DFT results

ωB97X gives O6 Ta1 Y1 Zr1 in P42nm a calculated smallest direct gap of 10.30 eV.
M11 predicts that ordered Ge0.5Si0.5C in P-6m2 (+1% uniaxial strain along [11-20]) has a calculated smallest direct gap of 6.677 eV.